Computed values

r2SCAN+rVV10 gives the reaction Ta-N + NH3 → Ta-NH2 + H-N of one molecule with one Ta-N bond in amorphous-phase Ta3N5 (at one 2.08 Å bond picked as typical, with the attacked Ta bonded to 6 N, and the leaving N to 4 Ta at angles of 99°, 103° and 110° to the bond, in the product) (remark: a learned potential made the glass; other bonds change too; the molecule splits at another bond first; the attacked bond doesn't fully break; the search may have missed a lower form) a Bader charge on the attacked Ta atom of 2.58 e, a q_Bader(leaving N) of -1.52 e, a Bader charge q of the N from the incoming molecule of -1.50 e and a Bader charge on the transferred H atom of 0.44 e.